First-principles data

| Compound | Case | Functional | Remark | Result |
|---|---|---|---|---|
| interstitial H in amorphous In-Ga-Zn oxide (In:Ga:Zn = 1:4:1) | 174-atom sample no. 2, Fermi level at the conduction band minimum, against ½H2 | HSE06 (relaxed in HSE06) | a learned potential made the glass; not checked against measurements | minimum formation energy among the sites for charge +1 -0.50 eV; formation energy at the most stable site in charge state -1 (hydride only at charge -1) 0.54 eV; formation energy of a hydroxyl with two nearby trapped electrons at the most stable site in charge state -1 -0.27 eV |
| an O vacancy in amorphous InGaZnO4 (cooled at 3 K/ps) | 168-atom sample no. 6, Fermi level at the conduction band minimum, against ½O2 | HSE06 (relaxed in HSE06) | a learned potential made the glass; not checked against measurements | minimum formation energy among the sites for charge +2 2.20 eV; minimum formation energy among the sites for charge 0 2.70 eV |
| hydrogen interstitial (H_i) in a-In-Ga-Zn-O with In:Ga:Zn = 1:1:4 | 156-atom sample no. 2, Fermi level at the conduction band minimum, against ½H2 | HSE06 (relaxed in HSE06) | a learned potential made the glass; not checked against measurements; includes a lasting rearrangement of the glass | formation energy of a hydroxyl with two nearby trapped electrons at the most stable site in charge state -1 0.29 eV |
| interstitial H in amorphous In-Zn oxide (In:Zn = 1:1) | 162-atom sample no. 7, Fermi level at the conduction band minimum, against ½H2 | HISS | a learned potential made the glass; not checked against measurements; includes a lasting rearrangement of the glass | formation energy of a hydroxyl with two nearby trapped electrons at the most stable site in charge state -1 0.24 eV |
| V_O in amorphous In-Ga-O (In:Ga = 3:1 at. ratio) | 180-atom sample no. 8, Fermi level at the conduction band minimum, against ½O2 | HSE06 (relaxed in HSE06) | a learned potential made the glass; not checked against measurements | minimum formation energy among the sites for charge 0 2.27 eV |
| O vacancy in amorphous In–Ga–Zn–O with a cation ratio In:Ga:Zn of 1:3:2 | 168-atom sample no. 4, Fermi level at the conduction band minimum, against ½O2 | HSE06 (relaxed in HSE06) | a learned potential made the glass; not checked against measurements; corrected for the glass's own relaxation | minimum formation energy among the sites for charge +2 2.59 eV; minimum formation energy among the sites for charge 0 2.26 eV |
| V_O in amorphous In-Ga-O (In:Ga = 2:1 at. ratio) | mean over samples, Fermi level at the conduction band minimum, against ½O2 | DFT (r2SCAN) | a learned potential made the glass; not checked against measurements | minimum formation energy among the sites for charge +2 1.32 eV; minimum formation energy among the sites for charge 0 2.62 eV |
| interstitial H in amorphous In-Ga-Zn oxide (In:Ga:Zn = 5:1:6) | 162-atom sample no. 5, Fermi level at the conduction band minimum, against ½H2 | HISS | a learned potential made the glass; not checked against measurements | minimum formation energy among the sites for charge +1 -0.82 eV; formation energy at the most stable site in charge state -1 (hydride only at charge -1) 0.17 eV; formation energy of a hydroxyl with two nearby trapped electrons at the most stable site in charge state -1 -0.23 eV |